## BaZnAl2 in R-3m
PBEsol results
lowest optical phonon frequency at Γ (imaginary shown as negative): 60.62 1/cm

## Ta10Nb3 in P-1
PBEsol results
lowest optical phonon frequency at Γ (imaginary shown as negative): 75.16 1/cm

## Mo2PtPd6 in C2/m
EAM (force field) results
lowest optical phonon frequency at Γ (imaginary shown as negative): 87.57 1/cm

## TiNbVSn in F-43m
SevenNet-l3i5 (machine-learned potential) results
lowest optical phonon frequency at Γ (imaginary shown as negative): 137.2 1/cm